Computed values

Al2CTe in R3m, (11-20) surface, 3.6 Å film by HSE06 => ionisation energy 5.5 eV
Al2AsSb in R3m, (11-20) surface, 4.2 Å film by HSE06 => ionisation energy 5.8 eV
Sn2Ge2C(010) surface in Cm, 7.9 Å film by PBE => ionisation energy 4.3 eV
LuYN2(110) surface in P4/mmm, 7.1 Å film by LDA => ionisation energy 3.4 eV